DFT results

Co8Si2VGe (space group Pm) by DFT-PBEsol -> formation energy -0.38 eV atom⁻¹
full-Heusler MnNi2Sb, (1 1 0) surface plane, 4.2 Å thick layer by r2SCAN+rVV10 (remark: doubtful: it includes the strain energy of another functional's geometry) -> surface energy σ 1.24 J m-2